Simulation summary

compound  symmetry  system  method  remark  result
gas-phase reaction ZrCl4(PH3) → ZrCl4 + PH3  -  -  a collision-limit estimate on ωB97M-V//PBE0-D3(BJ)  not checked against measurements; at the collision or kT/h limit  upper bound on log10(k∞/s⁻¹) at 300 °C 13.1
gas-phase electron-impact dissociative ionization e + RuF₃(OH) → RuF₃⁺ + OH + 2e  -  -  CCSD(T)//ωB97X-D3(BJ)  not checked against measurements; a ground state's spin is unsure  thermodynamic threshold energy at 0 K 13.49 eV
free-standing ZrO₂(111) (cubic P4̄3m parent phase, thickness of 5 cation layers)  -  clean surface, symmetry-constrained  r2SCAN+rVV10  the same calculation in HSE06 missed its lab check; keeps its phase only while its symmetry is held; the k-mesh can miss a band edge  ionization energy (IE) from the bulk VBM to the higher of the two faces' vacuum levels 7.65 eV; ionization energy (IE) from the bulk VBM to the lower of the two faces' vacuum levels 7.58 eV
non-crystalline In–Ga–Zn oxide with [In]:[Ga]:[Zn] = 2:1:3  -  O atom (bonded to 3 In and 1 Zn; 2.45 Å from the defect) at an O vacancy holding one H (charge -1; as H on metal; the missing O was bonded to 1 In and 2 Zn; nearest metals Zn at 1.9 Å, Zn at 2.2 Å, In at 2.4 Å, In at 2.8 Å and Zn at 3.1 Å)  r²SCAN  not checked against measurements; a learned potential made the glass; it may ionize in a larger cell; metals trap two of the electrons, and in HSE06 such forms are almost never as stable as charge +1; without the cell's charged background, about 0.2 eV higher per unit of positive charge; with the core hole its sign may differ  initial-state O 1s core-level shift (CLS) from the mean O binding energy in the defect-free film -0.12 eV; O 1s binding energy shift in the initial-state approximation, relative to the same atom without the defect -0.08 eV
Si2 Zr1  Cmcm  off-center O on Si's site, 4c Si position, closest atom Si at 2.60 Å  LAK + defect scattering theory  not checked against measurements  orientationally averaged specific residual resistivity (dilute limit) 52.3 μΩ cm per at.%
gas-phase dissociative ionization e⁻ + AlEt2Cl → AlEtCl + C2H5⁺ + 2 e⁻  -  -  PBE0-D3(BJ)//ωB97X-D3(BJ)  not checked against measurements  thermodynamic threshold energy at 0 K 11.25 eV
the gas-phase dissociative ionization e⁻ + nBuSH → CH3CH2CH2CH2S + H⁺ + 2 e⁻  -  parent molecule: 1-butanethiol  B2GP-PLYP-D3(BJ)//ωB97X-D3(BJ)  not checked against measurements  thermodynamic threshold energy at 0 K 17.13 eV
gas-phase dissociative ionization e⁻ + Ir(thd)(CO)2 → Ir(CO)2 + thd⁺ (rearranged) + 2 e⁻  -  thd: 2,2,6,6-tetramethyl-3,5-heptanedionato  ωB97M-V//ωB97X-D3(BJ)  not checked against measurements  thermodynamic threshold energy at 0 K 10.53 eV
single C-for-Co substitution 0.2 Å under the mixed Al–Co termination of CoAl(110)  -  relaxed C position: off-site  rev-vdW-DF2  this method missed its lab check on pure metals  E_f(C_Co) referenced to CH₄(g) − 2 H₂(g) and to FM bulk Co 3.07 eV; energy of segregation from the corresponding site 4.1 Å deep to this site (negative if favorable) -2.11 eV
non-crystalline Al₂O₃ with 7.2 surface OH groups per square nanometer  -  HfCl4 adsorbed on a full inhibitor layer of acetylacetone (enol) (bound by Hacac + OH* → C5H7O2* + H2O; 3.6 per nm²), lateral cell area: 1.11 nm²  HSE06-D3(BJ)//r2SCAN+rVV10  not checked against measurements; one patch of a glass that a learned potential made; the slab has a lower form  molecular E_ads, negative for exothermic adsorption -1.69 eV
second intermediate in the aqueous cleavage of the Si-Si bond of Si(SiH3)2(OH)-SiH3 (a cluster model of silicon) by HO2⁻ (keeping its O-O bond)  -  3 further explicit waters, etchant at 1 mol/L, associative path; at this point: with the bond broken and a new group on the center  ωB97M-V/SMD//B3LYP-D4  -  IAO-derived charge of the silicon center 1.01 e; IAO charge q(Si) of the leaving atom -0.25 e
Cu₂O(100) surface bearing 5.6 bridging OH groups per nm², representing the native oxide of copper  -  full inhibitor layer of ethanol (bound by EtOH + OH* → C2H5O* + H2O), inhibitor coverage 5.6 nm⁻² (molecules), 1.43 nm² cell  r2SCAN+rVV10  -  largest gap diameter with the least tightly bound molecule missing 3.1 Å; fractional surface coverage by the molecules' van der Waals spheres 0.93; largest pinhole diameter 0.6 Å; mean height of the topmost atoms of the molecules above the surface 2.8 Å
amorphous MgAl₂O₄ network  -  reaction Al-O + H2O → Al-OH + H-O of one molecule with one Al-O bond, at a single typical bond 1.91 Å long, where the attacked aluminum has 6 Al–O bonds and the leaving oxygen has 3 O–Al and 1 O–Mg bonds, the reacting one at 91°, 95° and 166° to the others  r2SCAN on r2SCAN+rVV10 geometries  not checked against measurements; a learned potential made the glass; other bonds change too; the search is unsure in glasses with a metal  encounter complex energy relative to the infinitely separated molecule and glass -0.39 eV
a Si dangling bond (backed by three Si) near the interface of SiO2 on Si(001) (model 3)  -  0.9 Å into the Si from interface 2, Fermi level at the VBM of Si, against H2 molecules  HISS  one site in one model; not checked against measurements  E_form(q = +1) with respect to the H-passivated site 1.19 eV; E_form(q = 0) with respect to the H-passivated site 1.17 eV; E_form(q = -1) with respect to the H-passivated site 2.44 eV
the reaction CoCl* → Co* + Cl* on Si-terminated CoSi2(111) precovered with 16.1 Si per nm²  -  1.12 nm² cell  harmonic transition-state theory on r2SCAN+rVV10//rev-vdW-DF2  the same calculation in rev-vdW-DF2 missed its lab check on clean surfaces' barriers  log10 of the forward rate coefficient in s⁻¹ at 200 °C 8.8; log10 of the forward rate coefficient in s⁻¹ at 300 °C 9.5; log10 of the forward rate coefficient in s⁻¹ at 400 °C 9.9; log₁₀(k_−1/s⁻¹), reverse step, per site with θ = 1 for each reacting adsorbate, T = 300 °C 9.6
reaction InCl(NH₃)(g) → In(NH₃)(g) + Cl(g)  -  -  PBE0-D3(BJ)//ωB97X-D3(BJ)  not checked against measurements  energy required to break the bond at T = 0 K 4.51 eV
Ru(0001), with a quarter layer of O in hcp hollows (2×2)  -  C atom (bonded to 2 C and N) of intact adsorbed aniline, coverage 0.99 per nm²  r2SCAN ΔSCF on r2SCAN+rVV10 geometries  its lab check passed, but had no case like this  BE(C 1s) relative to the Fermi edge with single-line experimental calibration 285.43 eV
Pca2₁ HfO₂ with 3.12% Sr on cation sites, compensated by vacancies on 1.56% of O sites  -  (111) layer biaxially strained by -2%, one Hf₃₁SrO₆₃ quasirandom cell, no configurational averaging  LDA  not checked against measurements  calculated band-gap energy (counting any defect levels) 3.64 eV
amorphous In-Ga-Zn oxide (In:Ga:Zn = 1:2:1)  -  O atom (bonded to 3 Ga and 1 Zn; 3.13 Å from the defect) at an O vacancy (charge +2; the missing O was bonded to 2 Ga and 1 Zn; nearest metals Zn at 2.2 Å, Ga at 2.3 Å, Ga at 2.6 Å, Zn at 3.3 Å and Zn at 3.5 Å)  r²SCAN  not checked against measurements; a learned potential made the glass; without the cell's charged background, about 0.2 eV higher per unit of positive charge; with the core hole its sign may differ  initial-state O 1s core-level shift (CLS) from the mean O binding energy in the defect-free film 0.78 eV; O 1s binding energy shift in the initial-state approximation, relative to the same atom without the defect 0.21 eV
zinc-blende BP  F-43m  C on B's site, neutral, 1 unpaired electron  HSE06  from a small supercell, whose images affect the defect strongly  nearest-neighbor C–P distance (4 P atoms) 1.93 Å; harmonic carbon–phosphorus stretch constant for the 4 closest phosphorus atoms 6.1 eV/Å²
an isolated pair of neutral Mg and Ru atoms  -  lowest electronic state found, head-on collision, by centre-of-mass energy  scalar-relativistic LDA  not checked against measurements  closest-approach distance at 1000 eV 0.503 Å; closest-approach distance at 3000 eV 0.3341 Å
non-crystalline SiO₂ carrying 4.1 OH per nm² of surface  -  C atom (in C6H16NSi; bonded to H, N and 2 C; one of 2 alike) of reacted SiH3(NiPr2) (split into C6H16NSi (on O) and H (on Si)), adsorbed at an areal density of 0.69/nm²  r2SCAN on r2SCAN+rVV10 geometries  one small patch, and a learned potential made the glass; the surface is metastable, as it has a lower form; other products may be lower  ground-state QTAIM charge of C 0.39 e; Bader atomic charge q(C) in the core-hole final state, hole charge counted -0.72 e; change in adsorbate Bader electron population from the ground state to the core-hole state (overestimates electron transfer) 0.08
non-crystalline InGaZnO₄ carrying 6.9 OH per nm² of surface  -  surface Ga atom (bonded to 3 O, and to F of the adsorbate; 1.4 Å below the adsorbate-free surface's top heavy atom) beside intact adsorbed BF3, adsorbed at an areal density of 0.86/nm²  r2SCAN+rVV10  one small patch, and a learned potential made the glass; the surface is metastable, as it has a lower form; partly dissociated, with a bond stretched by over 18%; a bond of the surface opens  length of the shortest gallium–oxygen bond 1.80 Å; maximum bond distance r_max(Ga–O) 1.86 Å; distance from surface Ga to the bonded F atom of the adsorbate 1.90 Å
t-phase ZrO₂ (space group P42/nmc) with 12.5 cation% Ce  -  fully relaxed, single Zr₂₈Ce₄O₆₄ SQS  HSE06  the same calculation in r2SCAN+rVV10 missed its lab check  tr(ε^S)/3 (static, relative) 51.1; lowest eigenvalue of the clamped static dielectric tensor 20.4; middle eigenvalue of the static dielectric tensor at fixed strain 64.6; maximum principal static dielectric constant, strain-clamped 68.3
B4 C1  Cm  O_C, at the 2a Wyckoff position with 4 B nearest neighbours, average distance 1.56 Å  DD-RSH-CAM  this charge state isn't settled  nearest-neighbour O–B distance, charge state +2 1.51 Å; off-centre displacement of the O atom at charge +2 0.24 Å; nearest-neighbour O–B distance, charge state 0 1.42 Å; off-centre displacement of the O atom at charge 0 0.67 Å; nearest-neighbour O–B distance, charge state -1 1.42 Å; off-centre displacement of the O atom at charge -1 0.68 Å
reaction NbCl5(g) + 2 SiCl4(g) + 13/2 H2(g) → NbSi2(s) + 13 HCl(g)  -  -  RPBE//rev-vdW-DF2  this method missed its lab check, putting depositions too far uphill  ΔE_elec of reaction 7.19 eV; free energy change of the reaction at 200 °C, 1 bar of each gas 4.58 eV; free energy change of the reaction at 300 °C, 1 bar of each gas 4.03 eV; free energy change of the reaction at 400 °C, 1 bar of each gas 3.49 eV
[Fe(C₂H₃N)(H₂O)₅]3+ cation in aqueous media  -  octahedral, sextet, ligand bound by 1 N; ligand, in any protonation state: acetonitrile  B3LYP-D4/C-PCM with no outer waters  -  r(Fe–N_lig) 2.053 Å; distance from Fe to the nearest coordinated water oxygen 2.034 Å; largest Fe–Ow bond distance 2.042 Å
pseudomorphically strained Zn thin film on an adsorbate-free MgO(100) substrate  -  θ = 1 ML  r2SCAN+rVV10  -  electronic work function (EWF) 4.01 eV; shortest interfacial bond length to substrate O 2.44 Å; average Bader charge of the first-layer atoms -0.03 e; size of the outermost atomic layer's Hirshfeld spin moment, per atom 0.00 μB
PH adsorbed on Si-terminated Mo3Si(110)  -  -  RPBE//rev-vdW-DF2  the same calculation in rev-vdW-DF2 missed its lab check  formation energy w.r.t. PH₃(g) + H₂(g) -0.90 eV
reaction Ta(CH3NCH2)* → Ta* + CH3NCH2* on N-terminated ε-TaN(10-11)  -  -  rev-vdW-DF2  this method puts whole depositions too far uphill  energy change of the surface reaction, each species adsorbed on its own 0.30 eV
gas-phase reaction e + SiH(NH₂)₂ → Si(NH₂)₂ + H⁺ + 2e  -  -  PBE0-D3(BJ)//ωB97X-D3(BJ)  not checked against measurements  thermodynamic threshold energy at 0 K 15.41 eV
zinc-blende GaAs  -  O_As, +1 charge state, 1 × 10²⁰ defects per cm³, excluding phonon scattering by free carriers  r2SCAN + T-matrix and Boltzmann transport  this method missed its lab check on dopants that give free carriers  mean inverse phonon lifetime at 0.5 THz from the defect mass difference alone 0.0076 ns⁻¹; mean inverse phonon lifetime at 1 THz from the defect mass difference alone 0.13 ns⁻¹; mean inverse phonon lifetime at 1.5 THz from the defect mass difference alone 0.75 ns⁻¹; mean inverse phonon lifetime at 2 THz from the defect mass difference alone 4.0 ns⁻¹; mean inverse phonon lifetime at 3 THz from the defect mass difference alone 19 ns⁻¹; mean inverse phonon lifetime at 4 THz from the defect mass difference alone 6.4 ns⁻¹